Formula & Space group & Case & Theory & Result \\
\hline
URe2 intermetallic & Cmcm & (001)-plane biaxial strain: +3%, cell clamped out of plane & r2SCAN & density of states within about 0.4 eV of the Fermi level 1.586 states/eV per atom; energy relative to the unstrained cell 50.59 meV/atom; mean in-plane stress, positive in tension 13.96 GPa \\
Ba6Zn2HgIn3 intermetallic & Immm & sheared by +6.75% between the [010] and [100] axes & r2SCAN & density of states within about 0.4 eV of the Fermi level 0.741 states/eV per atom; energy relative to the unstrained cell 10.09 meV/atom; shear stress 1.300 GPa \\